Computed values

1. Sc2InGaN4 (space group No. 11), Cd_Ga defect, on 1 of 4 sublattice sites: GGA-PBEsol lattice constant a 5.477 Å, lattice constant b 3.178 Å, lattice constant c 10.53 Å, mean distance from the doped site to its 6 nearest neighbours 2.299 Å, change in volume per atom 1.969 %
2. Si2CGe (space group No. 115), P_Ge defect, on 1 of 8 sublattice sites: GGA-PBE density of states within about 0.4 eV of the Fermi level 0.139 states/eV per atom
3. CdHg2Te3 (space group No. 44): r²SCAN (remark: doubtful: the gap is so narrow that the bands may be crossed or inverted) theoretical smallest direct gap 0.079 eV
4. Hf2S2SeTe (space group No. 156): LDA density of states within about 0.4 eV of the Fermi level 0.194 states/eV per atom